Crystal & Symmetry & Case & Method & Remark & Result \\
\hline
YPdP & P6$_{3}$/mmc, #194 & under biaxial strain of +3% in the (0001) plane, other dimensions fixed & r2SCAN meta-GGA & - & lowest optical-branch frequency at the BZ center (negative for an imaginary mode) 55.37 cm⁻¹ \\
Sc$_{4}$Ru$_{3}$In & P4/mmm, #123 & - & PET-OMat-S (machine-learned potential) & without LO-TO splitting & maximum zone-center phonon frequency (no LO-TO splitting) 291 cm⁻¹ \\